According to ωB97M-V/C-PCM//B3LYP-D4 with no outer waters and a literature proton hydration energy, the aqueous half-reaction [MoO2Cl2(OH)(H2O)]⁻ + e⁻ ⇌ [MoO2Cl2(OH)]²⁻ + H2O (remark: the same calculation in ωB97M-V/SMD missed its lab check) has a standard electrode potential vs SHE of -0.22 V.
According to rev-vdW-DF2, the reaction Ti(CH3CH(CH3)O)(CH3C(CH3)O)* → Ti(CH3CH(CH3)O)* + CH3C(CH3)O* on Al-terminated γ-TiAl(110) (remark: this method missed its lab check) has an ETS − EIS, with the adsorbed reactant as initial state of 1.60 eV.
At the PBE0-D3(BJ) level, gaseous Co(iPr-amd)2 (iPr-amd: N,N'-diisopropylacetamidinato) shows a molecular dipole moment of 0.09 D, a HOMO energy, E_HOMO of -5.37 eV, a calculated HOMO-LUMO separation of 5.04 eV, a zero point energy of 1279.2 kJ/mol, a molar entropy under standard conditions of pressure, 298 K of 772 J/(mol K) and a harmonic frequency of the strongest IR band of 1573 cm-1.
At the RPBE//rev-vdW-DF2 level, CH3N(CH)CH2CN(CH2)CH3* → CH3N(CH)CH2CN(CH)CH3* + H* on Co(0001) (remark: the program warned about an electronic state) shows an ETS − EIS, with the adsorbed reactant as initial state of 0.46 eV.
According to r2SCAN + Landauer transport, Mg at the Σ5 (210)[001] symmetric tilt grain boundary in fcc Ir (substituting for Ir, 3.03 solute atoms per nm²) (remark: this method missed its lab check on pure metals' clean boundaries; may not be converged) has an excess specific resistance relative to the clean boundary of 0.198 fΩ m², an ASR (area-specific resistance) of 0.654 fΩ m², a mean electron reflectance of 57.3 % and a conductance per area from the Landauer formula of 0.8757 ×10¹⁵ S/m².
According to HSE06 on r2SCAN geometries, an O atom (bonded to 1 In and 2 Ga; 3.98 Å from the defect) at interstitial H (charge -1; as a hydroxyl; nearest metals Zn at 2.5 Å, Ga at 2.5 Å, In at 2.8 Å, Zn at 2.8 Å and In at 3.0 Å) in amorphous In-Ga-Zn oxide (In:Ga:Zn = 2:2:1) (remark: such values missed their lab check; a learned potential made the glass; metals trap two of the electrons, and in HSE06 such forms are almost never as stable as charge +1) has a ¹⁷O C_Q of 4.90 MHz.
According to HSE, oxygen vacancy in amorphous indium–gallium oxide (In:Ga atomic ratio 1:5) (180-atom supercell, sample 2) (remark: a learned potential made the glass; not checked against measurements) has a migration energy for long-range transport measured from the global-minimum site, charge state +2 of 1.45 eV.
At the DD-PBE0 on HSE06 geometries level, B on C's site next to B on Si's site in 4H-SiC in P63mc (4H polytype, charge -1, spin 1/2, on the hexagonal site of Si and the quasi-cubic site of C, about Cs symmetry, nucleus: B with 3 C at 1.69 to 1.70 Å, part of the defect, 2.05 Å from the atom with the most spin) shows a ¹¹B Fermi contact term A_iso of 10.8 MHz, a dipolar hyperfine coupling T of ¹¹B (A∥ = a_iso + 2T) of 16.7 MHz, a CQ(¹¹B) of 1.76 MHz and a spin-up minus spin-down electron count in the atom's Voronoi cell of 0.207 electrons.